PET-OMat-S (machine-learned potential) gives the neutral silicon self-interstitial in orthorhombic MgSiN₂ (Pna2₁) (relative to the pure elements, supercell of 32 atoms) a formation energy of 7.69 eV.

DFT-PBEsol gives orthorhombic MoSi₂C₃ (Imm2) a lattice constant a of 3.030 Å, a lattice constant b of 9.591 Å, a lattice constant c of 4.606 Å, a density of 4.667 g/cm³, a mean distance to the nearest neighbour of 1.904 Å and a shortest distance between two atoms of 1.878 Å.

DFT-PBEsol predicts that a neutral Hf vacancy (14-fold site) in Hf2Mn (Fd-3m) (24-atom cell) has a mean outward shift of the defect site's first shell of neighbours of 0.013 Å and a largest shift of a host atom of 0.183 Å.

DFT-PBEsol predicts that a (11-20)-oriented w-BN surface (12.8 Å thick film) has an ionization energy of 6.74 eV.

DFT-PBEsol predicts that rhombohedral Bi₅SbNi₆ (R32) has a formation energy of -0.10 eV per atom.

DFT (LDA) gives an atomically thin sheet of trigonal Ge₂Al₂Se₅ (P-3m1) (2-layer stack) (remark: doubtful) a work function of 5.45 eV.

DFT-PBEsol gives a (0 0 1)-oriented orthorhombic NiSi surface (Pnma) (11.0 Å thick film) a work function of 4.47 eV. As measured, NiSi (Pnma) has a work function of 4.82 eV.

DFT-PBEsol gives a (001)-oriented film of Au₂Al (around 9 angstroms thick, outermost gold swapped out for indium) (remark: doubtful) a density of states within about 0.2 eV of the Fermi level of 0.418 states/eV per atom.